Calculated properties

A Si atom (in C3H8Si; bonded to 3 C, and to O of the surface) of the adsorbed product of the step O-SiMe3* + H → O-SiMe2(CH2)* + H2 (earlier: SiMe3(NMe2) binds at O-H and loses NMe2 as HNMe2) on α-cristobalite SiO2(101) with 4.9 single silanols per nm² (coverage 0.61 per nm²) was studied in r2SCAN ΔSCF on r2SCAN+rVV10 geometries (remark: not checked against measurements; the product may have lower forms), where its Si 2p3/2 CLS (reference: Si bonded to N and 3 C in SiMe3(NMe2) vapor) equals 0.81 eV, its initial-state part of the Si 2p3/2 shift (relative to Si bonded to N and 3 C in gaseous SiMe3(NMe2)) equals 1.21 eV and its final-state (screening) part of the Si 2p3/2 shift (relative to Si bonded to N and 3 C in gaseous SiMe3(NMe2)) equals -0.40 eV.
Within RPBE ΔSCF on r2SCAN+rVV10 geometries, a Si atom (bonded to C and 3 Cl, and to N of the surface) of intact adsorbed Si(nPr)Cl3 on bare TiN(100) surface (surface concentration Γ = 0.86 nm⁻²) (remark: not checked against measurements; at best metastable, as a reacted form is lower; a bond of the surface opens) is found to have a core-level Si 2p3/2 binding-energy shift (relative to Si bonded to C and 3 Cl in gaseous Si(nPr)Cl3, after adding the adsorbate-free surface's work function) of -3.74 eV.
Within r2SCAN ΔSCF on r2SCAN+rVV10 geometries, a Si atom (bonded to H and 3 N, and to O of the surface) of intact adsorbed SiH(NMe2)3 on a-InGaZnO4 (6.9 OH/nm²) (surface concentration Γ = 0.86 nm⁻²) (remark: not checked against measurements; one small patch, and a learned potential made the glass; the surface is metastable, as it has a lower form; at best metastable, as a reacted form is lower) is found to have a core-level Si 2p3/2 binding-energy shift (relative to Si bonded to H and 3 N in gaseous SiH(NMe2)3) of -0.09 eV, an initial-state part of the Si 2p3/2 shift (relative to Si bonded to H and 3 N in gaseous SiH(NMe2)3) of 1.10 eV and a final-state (screening) part of the Si 2p3/2 shift (relative to Si bonded to H and 3 N in gaseous SiH(NMe2)3) of -1.19 eV.
A Si atom (bonded to H and 3 C) of intact adsorbed SiHMe3 on bare NiAl(110) surface (surface concentration Γ = 1.08 nm⁻²) was studied in PBEsol ΔSCF on r2SCAN+rVV10 geometries (remark: not checked against measurements), where its core-level Si 2p3/2 binding-energy shift (relative to Si bonded to H and 3 C in gaseous SiHMe3, after adding the adsorbate-free surface's work function) equals -1.01 eV.
A Si atom (in C3H9Si; bonded to 3 C, and to 3 W of the surface) of reacted SiHMe3 (split into C3H9Si (on W) and H (on W)) on adsorbate-free W (110) facet (surface concentration Γ = 0.88 nm⁻²) was studied in PBEsol ΔSCF on r2SCAN+rVV10 geometries (remark: not checked against measurements; other products may be lower), where its core-level Si 2p3/2 binding-energy shift (relative to Si bonded to H and 3 C in gaseous SiHMe3, after adding the adsorbate-free surface's work function) equals -1.14 eV.
Within RPBE ΔSCF on r2SCAN+rVV10 geometries, a Si atom (bonded to 4 O) of intact adsorbed Si(OEt)4 on adsorbate-free Ru (0001) facet (surface concentration Γ = 0.99 nm⁻²) (remark: not checked against measurements; the hole is probably overscreened in this small cell) is found to have a core-level Si 2p3/2 binding-energy shift (relative to Si bonded to 4 O in gaseous Si(OEt)4, after adding the adsorbate-free surface's work function) of 0.88 eV.
Within RPBE ΔSCF on r2SCAN+rVV10 geometries, a Si atom (bonded to 3 H and N; one of 3 alike) of intact adsorbed trisilylamine on CoSi2(111) without adsorbates, its outer trilayer consisting of one Co plane between two Si planes (surface concentration Γ = 0.91 nm⁻²) (remark: not checked against measurements; at best metastable, as a reacted form is lower) is found to have a Si 2p3/2 binding energy shift relative to Si bonded to 3 H and N in gas-phase SiH3(NSi2H6), with the work function of the adsorbate-free surface added of -0.89 eV.
Within PBEsol ΔSCF on r2SCAN+rVV10 geometries, a Si atom (bonded to F and 3 C) of intact adsorbed SiMe3F on clean (100) surface of silicon with p(2×2) ordering of buckled dimers (surface concentration Γ = 0.85 nm⁻²) (remark: not checked against measurements; at best metastable, as a reacted form is lower; less sure, as electrons probably drifted into a level that the hole pulls down) is found to have a core-level Si 2p3/2 binding-energy shift (relative to Si bonded to F and 3 C in gaseous SiMe3F) of 0.15 eV.
Within r2SCAN ΔSCF on r2SCAN+rVV10 geometries, a Si atom (bonded to 3 H and N, and to 2 O of the surface) of intact adsorbed trisilylamine on hydroxylated monoclinic HfO2(-111), with 2.3 terminal OH and 2.3 bridging OH per nm² (coverage 0.76 per nm²) (remark: not checked against measurements) is found to have a Si 2p3/2 core-electron binding energy shift (ΔCEBE) relative to Si attached to 3 H and N in an isolated SiH3(NSi2H6) molecule of -1.25 eV, an initial-state part of the Si 2p3/2 shift (relative to Si bonded to 3 H and N in gaseous SiH3(NSi2H6)) of 0.40 eV and a final-state (screening) part of the Si 2p3/2 shift (relative to Si bonded to 3 H and N in gaseous SiH3(NSi2H6)) of -1.65 eV.
Within PBEsol ΔSCF on r2SCAN+rVV10 geometries, a Si atom (in SiH; bonded to H, and to 3 Ir of the surface) of reacted SiH4 (split into SiH (on Ir) and 3 × H (on Ir)) on bare Ir(111) (coverage 0.98 per nm²) (remark: not checked against measurements; other products may be lower) is found to have a XPS chemical shift of Si 2p3/2 vs. Si bonded to 4 H in SiH4(g) (adsorbate-free surface work function added) of -1.52 eV.
Within RPBE ΔSCF on r2SCAN+rVV10 geometries, a Si atom (bonded to O and 3 C) of intact adsorbed SiMe3(OH) on bare RuAl(110) (coverage 1.00 per nm²) (remark: not checked against measurements; the hole is probably overscreened in this small cell) is found to have a core-level Si 2p3/2 binding-energy shift (relative to Si bonded to O and 3 C in gaseous SiMe3(OH), after adding the adsorbate-free surface's work function) of -0.38 eV.
A Si atom (in C4H12NSi; bonded to 2 H and N, and to N of the surface) of the adsorbed product of the step N-H* + SiH2(NHtBu)2 → N-SiH2(NHtBu)* + tBuNH2 on β-Si3N4(0001) slab terminated by 6.0 NH2 and 6.0 NH per square nanometer of surface (surface concentration Γ = 0.67 nm⁻²) was studied in HSE06 ΔSCF on r2SCAN+rVV10 geometries (remark: not checked against measurements; the product may have lower forms), where its core-level Si 2p3/2 binding-energy shift (relative to Si bonded to 2 H and 2 N in gaseous SiH2(NHtBu)2) equals -1.16 eV.
Within PBEsol ΔSCF on r2SCAN+rVV10 geometries, a Si atom (in Cl2HSi; bonded to H and 2 Cl, and to O of the surface) of reacted SiHCl3 (split into Cl2HSi (on Al and O) and Cl (on Al)) on bare α-Al2O3(0001) (coverage 0.73 per nm²) (remark: not checked against measurements; other products may be lower) is found to have a ΔBE(Si 2p3/2) vs. Si bonded to H and 3 Cl in SiHCl3(g) of -1.10 eV.
Within r2SCAN ΔSCF on r2SCAN+rVV10 geometries, a Si atom (in ClSi; bonded to Cl, and to 4 Mo of the surface) of reacted SiCl4 (split into ClSi (on Mo) and 3 × Cl (on Mo)) on bare Mo(110) (coverage 0.89 per nm²) (remark: not checked against measurements; other products may be lower) is found to have a XPS chemical shift of Si 2p3/2 vs. Si bonded to 4 Cl in SiCl4(g) (adsorbate-free surface work function added) of -6.46 eV, an initial-state contribution to ΔCEBE(Si 2p3/2) w.r.t. Si bonded to 4 Cl in an isolated SiCl4 molecule, with the work function φ of the adsorbate-free slab added of -2.98 eV and a core-hole screening part of ΔEB(Si 2p3/2) relative to Si coordinated by 4 Cl in SiCl4(g), with the adsorbate-free work function Φ added of -3.48 eV.